First-principles data

an interstitial O2 molecule in amorphous In2O3, at a site beside a void where it rests at charge 0 as a triplet O2 molecule, with O bonded to no metal, and O bonded to no metal; r2SCAN meta-GGA (remark: a learned potential made the glass; not checked against measurements, and a related check on crystals missed; one site in one model); effective U parameter (correlation energy) 0.30 eV
bare Ir(111) surface, Cl atom (in Cl2Si; bonded to Si) of reacted SiH2Cl2 (split into Cl2Si (on Ir) and 2 × H (on Ir)), at a coverage of 0.98/nm²; RPBE ΔSCF on r2SCAN+rVV10 geometries (remark: not checked against measurements; other products may be lower); chemical shift of the chlorine 2p3/2 binding energy relative to chlorine bonded to silicon in SiH₂Cl₂ vapour, corrected by adding the work function of the adsorbate-free surface -1.94 eV
amorphous Al3O3N, reaction Al-O + H2O → Al-OH + H-O of one molecule with one Al-O bond, at one 1.72 Å bond picked as typical, with the attacked Al bonded to 3 O and 1 N, and the leaving O to 3 Al at angles of 109° and 144° to the bond; r2SCAN on r2SCAN+rVV10 geometries (remark: barely checked against measurements; a learned potential made the glass; other bonds change too; probably about 0.2 eV too low, to judge by coupled cluster on molecules; the search is unsure in glasses with a metal; the attacked bond doesn't fully break; includes a lasting rearrangement of the glass); relative TS energy ΔETS (w.r.t. the gas-phase reactant and guest-free glass) 1.67 eV
gaseous tris(methylcyclopentadienyl)scandium (Sc(MeCp)3), C atom (bonded to 3 C and Sc; one of 3 alike), isolated molecule; HSE06 ΔSCF on r2SCAN+rVV10 geometries (remark: its lab check passed, but lacked some of these elements); vacuum-referenced C 1s core-level binding energy calibrated against one experimental peak 289.76 eV; ΔBE(C 1s) vs. gas-phase CH₄ (reference C bonded to 4 H) -1.08 eV
amorphous indium gallium zinc oxide (In:Ga:Zn = 2:1:2 in atomic ratio) with interstitial hydrogen, number of atoms: 161, sample index: 3, Fermi level: CBM, reference: ½H₂; HSE06 (relaxed in HSE06) (remark: a learned potential made the glass; the activation energy is too high, to judge by measurements); E_f + Em (lowest formation energy, long-range migration barrier), q = +1 0.04 eV
θ-CuAl2 in I4/mcm, Sc on Al's site; r2SCAN meta-GGA (remark: not checked against measurements); minimum principal component of the elastic dipole tensor (positive = expansive) 0.6 eV; median of the three elastic dipole tensor eigenvalues (positive when the crystal tends to expand) 5.0 eV; maximum eigenvalue of the elastic dipole tensor Pij (positive = expansive) 9.7 eV
amorphous InGaZnO4 (cooled at 3 K/ps), O atom (bonded to 1 In and 2 Ga; 3.29 Å from the defect) at an O vacancy holding one H (charge +1; as H on metal; the missing O was bonded to 2 In and 1 Ga; nearest metals Ga at 1.9 Å, In at 2.0 Å, In at 2.4 Å, Ga at 3.3 Å and Zn at 3.4 Å); r2SCAN meta-GGA (remark: such values missed their lab check; a learned potential made the glass); ¹⁷O QCC (C_Q) 6.02 MHz; quadrupolar asymmetry parameter ηQ 0.15
O adsorbed on clean Cu(111), coverage 18.2 nm⁻², periodic surface cell, 0.66 nm² in area; r2SCAN+rVV10 (remark: a rebuilt layer, which a real surface needn't reach; from a provisional projection; r2SCAN+rVV10's magnetism here may be an artefact); average O-Cu ICOHP for added O bonded to 4 Cu (at least one of them more than 0.6 Å above the O) -2.32 eV; bond order (ICOBI) averaged over the bonds from added O to its Cu neighbours (4 bonded, one or more over 0.6 Å higher than the O) 0.29
alpha-quartz SiO2 in P3221, interstitial Cr; HSE06 hybrid DFT (remark: a lower state may be missing; this method missed its lab check); q_min (lowest stable charge state) -2 e
OH/β-Ga₂O₃(010) (clean surface), molecular adsorption, coverage 0.73 nm⁻²; r2SCAN+rVV10 (remark: not checked against measurements; the gap nearly closes, so it's sensitive to the cell and method; the surface is metastable, as it has a lower form); energy of adsorption, negative when adsorption is favorable -3.30 eV
HfO2 in Pca21, vacancy of O next to a vacancy of O, charge -1, spin 1/2, on the O site with 4 Hf at a mean 2.18 Å and the O site with 4 Hf at a mean 2.18 Å, about C1 symmetry, nucleus: Hf with 6 O at 2.09 to 2.33 Å, 3.39 Å from the atom with the most spin; r2SCAN on HSE06 geometries (remark: hardly checked against measurements for such a metal; this charge is never the stable one; the electron may be partly the host's own; the orbital term is left out, and may be large; the isotropic part lacks core polarization); isotropic component of the ¹⁷⁷Hf hyperfine tensor -20.7 MHz; b(¹⁷⁷Hf) in A∥ = a + 2b -1.51 MHz
GaN, (B_Ga–F_N) defect complex, charge +2, Cs symmetry, local vibrational mode: the 9th highest of 9, in a phonon gap; r2SCAN meta-GGA (remark: its lab check passed, but had no case like this); ¹¹B→¹⁰B isotope shift of the harmonic frequency for the defect's B atom 3.7 1/cm
beta-Si₃N₄, (B_Si–P_Si) defect complex, charge 0, C1 symmetry, local vibrational mode: the highest of 6, mostly of atoms other than the defect's P and B, in a phonon gap; RPBE at r2SCAN's lattice (remark: its lab check passed, but had no case like this); harmonic frequency ω 835 1/cm
gas-phase ion-pair formation e⁻ + GeCl4(py) → GeCl4⁻ + pyridine⁺ + e⁻, py: pyridine; PBE0-D3(BJ)//ωB97X-D3(BJ) (remark: not checked against measurements); thermodynamic threshold energy at 0 K 7.14 eV
Si, Zrᵢ defect, total magnetic moment 2 μB for q = +2 and 3 μB for q = +1; DD-r2SCAN + one-dimensional multiphonon theory with HSE06 coupling (remark: the spin is unsure; from an extrapolated curve; other routes probably dominate; such values missed their lab check badly, and real capture can be far faster); hole capture cross-section σp at 300 K via direct multiphonon emission, defect charge q = +1 before capture 4.3e-18 cm²
H adatom on I-precovered, Si-terminated CoSi₂(111) (6.3 I/nm²), slab area 1.12 × 10⁻¹⁴ cm² per cell; optB88-vdW//rev-vdW-DF2 (remark: the same calculation in rev-vdW-DF2 missed its lab check on clean surfaces; the layer rearranges into a lower form than its reference); formation energy referenced to gas-phase H₂ -0.21 eV; E_ads − E_ads(clean surface), positive if weaker 0.10 eV